| compound | system | method | remark | result |
|---|---|---|---|---|
| (2×2)-O_fcc/Ir(111) at θ_O = 0.25 | Si atom (in C6H14NSi; bonded to N, and to O and 2 Ir of the surface) of reacted SiH3(NiPr2) (split into C6H14NSi (on Ir and O), 2 × H (on Ir) and OH (with O from the slab, with no bond to the surface)), coverage = 0.98/nm2 | r²SCAN ΔSCF on r²SCAN+rVV10 geometries | not checked against measurements; other products may be lower | chemical shift of the silicon 2p3/2 binding energy relative to silicon bound to 3 H and N in SiH3(NiPr2) vapour, after adding the work function that the surface has before adsorption -0.17 eV; initial-state part of the Si 2p3/2 shift (relative to Si bonded to 3 H and N in gaseous SiH3(NiPr2), after adding the adsorbate-free surface's work function) 2.51 eV; final-state (screening) part of the Si 2p3/2 shift (relative to Si bonded to 3 H and N in gaseous SiH3(NiPr2), after adding the adsorbate-free surface's work function) -2.68 eV |
| pristine TiN(100) | Si atom (bonded to 2 H and 2 Cl, and to N of the surface) of intact adsorbed SiH2Cl2, coverage = 0.86/nm2 | PBEsol ΔSCF on r²SCAN+rVV10 geometries | not checked against measurements; at best metastable, as a reacted form is lower | Si 2p3/2 core-level shift relative to Si bonded to 2 H and 2 Cl in gas-phase SiH2Cl2 after adding the work function of the adsorbate-free surface -4.09 eV |
| bare AlN(10-10) | Si atom (in C2H7Si; bonded to H and 2 C, and to N of the surface) of reacted SiHMe3 (split into C2H7Si (on Al and N) and CH3 (on Al)), coverage 1.08 per nm² | PBEsol ΔSCF on r²SCAN+rVV10 geometries | not checked against measurements; other products may be lower | core-level Si 2p3/2 binding-energy shift (relative to Si bonded to H and 3 C in gaseous SiHMe3) 0.09 eV |
| Si-terminated bare CoSi2(111) surface (outermost trilayer Si-Co-Si) | Si atom (in Cl2Si; bonded to 2 Cl, and to Co of the surface) of reacted SiCl4 (split into Cl2Si (on Co) and 2 × Cl (on Co and Si)), coverage = 0.91/nm2 | RPBE ΔSCF on r²SCAN+rVV10 geometries | not checked against measurements; other products may be lower | Si 2p3/2 binding energy shift relative to Si bonded to 4 Cl in gas-phase SiCl4, with the work function of the adsorbate-free surface added -3.76 eV |
| clean Si(100)-p(2×2) with buckled dimers | Si atom (bonded to 4 O) of intact adsorbed Si(OEt)4, coverage = 0.85/nm2 | r²SCAN ΔSCF on r²SCAN+rVV10 geometries | not checked against measurements; at best metastable, as a reacted form is lower | core-level Si 2p3/2 binding-energy shift (relative to Si bonded to 4 O in gaseous Si(OEt)4) 0.90 eV; initial-state part of the Si 2p3/2 shift (relative to Si bonded to 4 O in gaseous Si(OEt)4) 2.26 eV; final-state (screening) part of the Si 2p3/2 shift (relative to Si bonded to 4 O in gaseous Si(OEt)4) -1.36 eV |
| pristine RuAl(110) | Si atom (bonded to 3 C and Cl) of intact adsorbed SiMe3Cl, coverage = 1.00/nm2 | PBEsol ΔSCF on r²SCAN+rVV10 geometries | not checked against measurements; at best metastable, as a reacted form is lower; the hole is probably overscreened in this small cell | Si 2p3/2 XPS chemical shift vs. Si bonded to 3 C and Cl in TMCS vapor with the work function of the adsorbate-free surface added -0.76 eV |
| bare Mo(110) | Si atom (in SiH; bonded to H, and to 4 Mo of the surface) of reacted SiH2 (split into SiH (on Mo) and H (on Mo)), coverage 0.89 per nm² | RPBE ΔSCF on r²SCAN+rVV10 geometries | not checked against measurements; other products may be lower | Si 2p3/2 binding energy shift relative to Si bonded to 2 H in gas-phase SiH2, with the work function of the adsorbate-free surface added -5.11 eV |
| (0001)-oriented β-Si3N4 with surface concentrations of 6.0 × 10¹⁴ NH2/cm² and 6.0 × 10¹⁴ NH/cm² | Si atom (in ClHSi; bonded to H and Cl, and to N of the surface) of the adsorbed product of the step N-SiH2Cl* + H → N-SiHCl* + H2 (earlier: SiH2Cl2 binds at N-H and loses Cl as HCl), coverage = 0.67/nm2 | HSE06 ΔSCF on r²SCAN+rVV10 geometries | not checked against measurements; the product may have lower forms; less sure, as electrons probably drifted into a level that the hole pulls down | Si 2p3/2 core-level shift relative to Si bonded to 2 H and 2 Cl in gas-phase SiH2Cl2 -3.19 eV |
| hydroxylated anatase TiO2 (001) facet with 4.7 singly coordinated OH groups per nm² | Si atom (in C3H9Si; bonded to 3 C, and to O of the surface) of the adsorbed product of the step O-H* + SiMe3(NMe2) → O-SiMe3* + HNMe2, coverage = 0.78/nm2 | r²SCAN ΔSCF on r²SCAN+rVV10 geometries | not checked against measurements; the real surface's full reconstruction is left out; the product may have lower forms | Si 2p3/2 CLS (reference: Si bonded to N and 3 C in SiMe3(NMe2) vapor) 0.10 eV; initial-state part of the Si 2p3/2 shift (relative to Si bonded to N and 3 C in gaseous SiMe3(NMe2)) 1.07 eV; final-state (screening) part of the Si 2p3/2 shift (relative to Si bonded to N and 3 C in gaseous SiMe3(NMe2)) -0.97 eV |
| pristine α-Al2O3(0001) | Si atom (bonded to 3 H and N) of intact adsorbed SiH3(NiPr2), coverage = 0.73/nm2 | r²SCAN ΔSCF on r²SCAN+rVV10 geometries | not checked against measurements; at best metastable, as a reacted form is lower | Si 2p3/2 XPS chemical shift vs. the Si atom bonded to 3 H and N in the free SiH3(NiPr2) molecule -0.02 eV; initial-state part of the Si 2p3/2 shift (relative to Si bonded to 3 H and N in gaseous SiH3(NiPr2)) 0.90 eV; final-state (screening) part of the Si 2p3/2 shift (relative to Si bonded to 3 H and N in gaseous SiH3(NiPr2)) -0.92 eV |
| Ru(0001)-(2×2) with 0.25 ML of O in hcp sites | Si atom (in Cl2Si; bonded to 2 Cl, and to O and Ru of the surface) of reacted SiCl4 (split into Cl2Si (on O and Ru) and 2 × Cl (on Ru)), coverage = 0.99/nm2 | PBEsol ΔSCF on r²SCAN+rVV10 geometries | not checked against measurements; other products may be lower | Si 2p3/2 binding energy shift relative to Si bonded to 4 Cl in gas-phase SiCl4, with the work function of the adsorbate-free surface added -3.87 eV |
| pristine C54 TiSi2(001) | Si atom (bonded to 3 C and Cl) of intact adsorbed SiMe3Cl, coverage = 0.64/nm2 | RPBE ΔSCF on r²SCAN+rVV10 geometries | not checked against measurements; the thin slab distorts; the surface is metastable, as it has a lower form; at best metastable, as a reacted form is lower | Si 2p3/2 XPS chemical shift vs. Si bonded to 3 C and Cl in TMCS vapor with the work function of the adsorbate-free surface added -1.15 eV |
| dehydrated amorphous SiO2 surface exposing strained silicon atoms and bearing 1.4 free OH groups per square nanometer | Si atom (bonded to 3 C and N) of intact adsorbed SiMe3(NEt2), coverage = 0.69/nm2 | r²SCAN ΔSCF on r²SCAN+rVV10 geometries | not checked against measurements; one small patch, and a learned potential made the glass; the surface is metastable, as it has a lower form | core-level Si 2p3/2 binding-energy shift (relative to Si bonded to N and 3 C in gaseous SiMe3(NEt2)) 1.45 eV; initial-state part of the Si 2p3/2 shift (relative to Si bonded to N and 3 C in gaseous SiMe3(NEt2)) 2.17 eV; final-state (screening) part of the Si 2p3/2 shift (relative to Si bonded to N and 3 C in gaseous SiMe3(NEt2)) -0.72 eV |
| bare amorphous InGaZnO4 | Si atom (in H8NSi3; bonded to 3 H and N; Si-N 1.80 Å) of reacted trisilylamine (split into H8NSi3 (on O and Zn) and H (on Ga)), coverage 0.86 per nm² | PBEsol ΔSCF on r²SCAN+rVV10 geometries | not checked against measurements; one small patch, and a learned potential made the glass; other products may be lower | Si 2p3/2 XPS chemical shift vs. the Si atom bonded to 3 H and N in the free SiH3(NSi2H6) molecule 0.11 eV |
| clean Ge(100)-p(2×2) with buckled dimers | Si atom (in C3H9Si; bonded to 3 C, and to Ge of the surface) of the adsorbed product of the step SiMe3(NMe2) → SiMe3* + NMe2*, coverage = 0.78/nm2 | r²SCAN ΔSCF on r²SCAN+rVV10 geometries | not checked against measurements; the product may have lower forms | Si 2p3/2 CLS (reference: Si bonded to N and 3 C in SiMe3(NMe2) vapor) -1.13 eV; initial-state part of the Si 2p3/2 shift (relative to Si bonded to N and 3 C in gaseous SiMe3(NMe2)) 1.01 eV; final-state (screening) part of the Si 2p3/2 shift (relative to Si bonded to N and 3 C in gaseous SiMe3(NMe2)) -2.14 eV |
| clean (111) surface of copper | Si atom (in C3H7Cl2Si; bonded to C and 2 Cl, and to 2 Cu of the surface) of reacted Si(nPr)Cl3 (split into C3H7Cl2Si (on Cu) and Cl (on Cu)), coverage = 1.14/nm2 | r²SCAN ΔSCF on r²SCAN+rVV10 geometries | not checked against measurements; other products may be lower | core-level Si 2p3/2 binding-energy shift (relative to Si bonded to C and 3 Cl in gaseous Si(nPr)Cl3, after adding the adsorbate-free surface's work function) -3.16 eV; initial-state part of the Si 2p3/2 shift (relative to Si bonded to C and 3 Cl in gaseous Si(nPr)Cl3, after adding the adsorbate-free surface's work function) -0.45 eV; final-state (screening) part of the Si 2p3/2 shift (relative to Si bonded to C and 3 Cl in gaseous Si(nPr)Cl3, after adding the adsorbate-free surface's work function) -2.71 eV |
| hydroxylated m-HfO2(-111) slab with 2.3 singly coordinated and 2.3 bridge-bonded OH groups per nm² of surface | Si atom (in C6H15O3Si; bonded to 3 O, and to 2 O of the surface) of the adsorbed product of the step O-H* + Si(OEt)4 → O-Si(OEt)3* + EtOH, coverage = 0.76/nm2 | HSE06 ΔSCF on r²SCAN+rVV10 geometries | not checked against measurements; the product may have lower forms | core-level Si 2p3/2 binding-energy shift (relative to Si bonded to 4 O in gaseous Si(OEt)4) -0.35 eV |
| bare Rh(111) | Si atom (bonded to 4 C) of intact adsorbed SiMe4, coverage 1.01 per nm² | PBEsol ΔSCF on r²SCAN+rVV10 geometries | not checked against measurements; the hole is probably overscreened in this small cell | core-level Si 2p3/2 binding-energy shift (relative to Si bonded to 4 C in gaseous SiMe4, after adding the adsorbate-free surface's work function) -0.67 eV |
| hydroxyl-covered wurtzite-type ZnO(0001) bearing 5.6 bridge-bonded OH groups per square nanometer | Si atom (in ClH2Si; bonded to 2 H and Cl, and to O of the surface) of the adsorbed product of the step O-H* + SiH2Cl2 → O-SiH2Cl* + HCl, coverage = 0.92/nm2 | PBEsol ΔSCF on r²SCAN+rVV10 geometries | not checked against measurements; the slab has an unscreened polarization field; the product may have lower forms | Si 2p3/2 core-level shift relative to Si bonded to 2 H and 2 Cl in gas-phase SiH2Cl2 -3.48 eV |
| bare Pnma-NiSi(010) (shortest cell edge along b) | Si atom (in Cl3Si; bonded to 3 Cl, and to Si of the surface) of reacted SiCl4 (split into Cl3Si (on Ni and Si) and Cl (on Si)), coverage = 0.89/nm2 | PBEsol ΔSCF on r²SCAN+rVV10 geometries | not checked against measurements; the thin slab distorts; the surface is metastable, as it has a lower form; other products may be lower | Si 2p3/2 binding energy shift relative to Si bonded to 4 Cl in gas-phase SiCl4, with the work function of the adsorbate-free surface added -3.40 eV |
| pristine NiAl(110) | Si atom (bonded to O and 3 C) of intact adsorbed SiMe3(OMe), coverage = 1.08/nm2 | r²SCAN ΔSCF on r²SCAN+rVV10 geometries | not checked against measurements; the hole is probably overscreened in this small cell | core-level Si 2p3/2 binding-energy shift (relative to Si bonded to O and 3 C in gaseous SiMe3(OMe), after adding the adsorbate-free surface's work function) 0.29 eV; final-state (screening) part of the Si 2p3/2 shift (relative to Si bonded to O and 3 C in gaseous SiMe3(OMe), after adding the adsorbate-free surface's work function) -1.54 eV |
| clean (0001) surface of cobalt | Si atom (in C3H7ClSi; bonded to C and Cl, and to 2 Co of the surface) of reacted Si(nPr)Cl3 (split into C3H7ClSi (on Co) and 2 × Cl (on Co)), coverage = 1.19/nm2 | PBEsol ΔSCF on r²SCAN+rVV10 geometries | not checked against measurements; other products may be lower | core-level Si 2p3/2 binding-energy shift (relative to Si bonded to C and 3 Cl in gaseous Si(nPr)Cl3, after adding the adsorbate-free surface's work function) -3.70 eV |
| clean (110) surface of tungsten | Si atom (in C3H9Si; bonded to 3 C, and to 3 W of the surface) of the adsorbed product of the step SiMe3(NMe2) → SiMe3* + NMe2*, coverage = 0.88/nm2 | r²SCAN ΔSCF on r²SCAN+rVV10 geometries | not checked against measurements; the product may have lower forms | core-level Si 2p3/2 binding-energy shift (relative to Si bonded to N and 3 C in gaseous SiMe3(NMe2), after adding the adsorbate-free surface's work function) -1.03 eV; initial-state part of the Si 2p3/2 shift (relative to Si bonded to N and 3 C in gaseous SiMe3(NMe2), after adding the adsorbate-free surface's work function) 1.72 eV; final-state (screening) part of the Si 2p3/2 shift (relative to Si bonded to N and 3 C in gaseous SiMe3(NMe2), after adding the adsorbate-free surface's work function) -2.75 eV |
| 4H-SiC(0001) surface functionalized with one OH at each top-layer Si site | Si atom (in C3H9Si; bonded to 3 C, and to O of the surface) of the adsorbed product of the step O-H* + SiMe3(NMe2) → O-SiMe3* + HNMe2, coverage = 1.02/nm2 | HSE06 ΔSCF on r²SCAN+rVV10 geometries | not checked against measurements; an idealized termination; the product may have lower forms | Si 2p3/2 CLS (reference: Si bonded to N and 3 C in SiMe3(NMe2) vapor) -0.09 eV |